Computed values

r2SCAN with a full core hole run on amorphous InGaO_x (In/Ga = 1/1), O atom (neighbours Ga at 1.87 Å (which has 4 O), Ga at 1.92 Å (5 O), Ga at 2.01 Å (5 O)), defect-free, quenched sample 7, 1 eV broadening, energy scale calibrated to ZnO's measured peak (remark: such values missed their lab check; a learned potential made the glass) finished: O K-edge XANES onset energy at σ = 0.25 Mb = 532.90 eV, O K-edge absorption centroid position in the 528–548 eV window = 538.65 eV, location of the 1st of 3 maxima in the O K-edge absorption cross-section = 534.8 eV, position of the 2nd of 3 oxygen K-edge absorption peaks = 538.4 eV, energy of the 3rd of 3 peaks in the O K-edge XAS spectrum = 542.0 eV